1. a-MoO$_3$ (4.1 OH/nm², model of Mo native oxide) vs. a-SiO$_2$ (4.1 OH/nm²), initial uptake of MoO2Br2 with no inhibitor, gas-phase precursor at a pressure of 10 Pa: transition-state theory on rev-vdW-DF2//r2SCAN+rVV10 (no better than guessing on published processes) (remark: this method missed its lab check on sticking probabilities; first steps on ideal surfaces, not a film's selectivity; one patch of a glass that a learned potential made; the limits are for a further step that takes 1 s or no time; the slab has a lower form; this approach missed its lab check on selectivity; uptake on oxidised Mo is rough) lower limit of log10(uptake rate on oxidized Mo / uptake rate on SiO$_2$) at 250 °C -4.0, lower limit of log10(uptake rate on oxidized Mo / uptake rate on SiO$_2$) at 400 °C -3.1, lower limit of log10(uptake rate on oxidized Mo / uptake rate on SiO$_2$) at 550 °C -2.4, upper bound of the log10 uptake-rate ratio of oxidised Mo to SiO$_2$ at 250 °C 3.5, upper bound of the log10 uptake-rate ratio of oxidised Mo to SiO$_2$ at 400 °C 2.8, upper bound of the log10 uptake-rate ratio of oxidised Mo to SiO$_2$ at 550 °C 2.3